First-principles data

Q: What does RPBE//rev-vdW-DF2 give for the reaction Mo((CH3)3CN)2(N(CH3)2)2* → Mo((CH3)3CN)2(CH3NCH2)(N(CH3)2)* + H* on Si-terminated tetragonal MoSi2(112) precovered with 4.8 Cl per nm² (1.65 nm² cell) (remark: the surface itself rearranges; the layer rearranges into a higher form than its reference, and a lower one may exist; any barrier to entering the layer is left out)?
A: The TS energy vs. gas-phase reactant is 5.65 eV.

Q: What does rev-vdW-DF2 give for the reaction Rh(MeCp)(chd)* → Rh(chd)* + (MeCp)* on Rh(211) precovered with 7.9 O per nm² (1.78 nm² cell, chd: 1,3-cyclohexadiene) (remark: this method missed its lab check on clean surfaces' barriers; the layer rearranges into a higher form than its reference, and a lower one may exist)?
A: The TS energy vs. gas-phase reactant is -0.94 eV.